DFT results

bare, unpassivated NiSi(010) (space group No. 62, Pnma setting, b shortest), C atom (in C2H3O; bonded to O and C, and to Si and Ni of the surface) of reacted acetic acid (split into C2H3O (on Ni and Si) and OH (on Si)), adsorption density 0.89 nm⁻² / PBEsol ΔSCF on r2SCAN+rVV10 geometries (remark: not checked against measurements; the thin slab distorts; the surface is metastable, as it has a lower form; other products may be lower) / C 1s binding energy shift with respect to C bound to 2 O and another C in gaseous AcOH (adsorbate-free surface's work function added): -5.86 eV
Cl on O's site in amorphous In-Ga-Zn oxide (In:Ga:Zn = 1:1:4) / HSE06 (relaxed in HSE06) (remark: a learned potential made the glass; not checked against measurements; some of its traps are shallow in r2SCAN, and may ionise in a larger cell) / standard deviation of the (+1/-1) charge transition level over sites: 0.26 eV
the gas-phase ion-pair formation e⁻ + HfH(vinyl)3 → HfH(vinyl)2⁺ + C2H3⁻ + e⁻ / r2SCAN-D4//ωB97X-D3(BJ) (remark: not checked against measurements) / thermodynamic energy threshold E_thr at 0 K: 9.29 eV
polar orthorhombic (Pca21) ZrO2 with Sc on 6.25% of the cation sites and compensating vacancies on 1.56% of the O sites, uniform cation-plane-crossing switching path through Pbcm (oxygen crosses), (111) film, ε_biax = +1%, one quasirandom Zr30Sc2O63 cell / LDA (remark: not checked against measurements) / ΔEsw (switching barrier): 143.3 meV per formula unit / reaction energy of polarization switching, E_final − E_initial, without dopant rearrangement: -1.2 meV per formula unit / switched charge density along c divided by two (Ps): 67.6 μC/cm2